| formula | symmetry | system | method | result |
|---|---|---|---|---|
| monoclinic Ga2 Ge1 In2 O8 | C2/m, No. 12 | ε_biax = -2% in the (001) plane | DFT (r2SCAN) | longest distance from Ga to its first shell of neighbours 1.873 Å; strain normal to the (001) plane 1.712 % |
| orthorhombic Au2 Ga1 Sn2 | Cmc2_1, No. 36 | under uniaxial strain of +2.4% in the [010] direction | DFT (r2SCAN) | longest distance from Ga to its first shell of neighbours 2.751 Å; mean transverse strain -0.928 % |
| monoclinic ordered Al0.5Ga0.5Te | Cm, No. 8 | ε_biax = +3% in the (001) plane | HSE06+D3 | longest distance from Ga to its first shell of neighbours 2.741 Å; strain normal to the (001) plane -1.718 % |
| orthorhombic Ga6 Ta5 | Cmmm, No. 65 | P = 10 GPa | DFT (r2SCAN) | longest distance from Ga to its first shell of neighbours 2.868 Å; change in volume -5.162 % |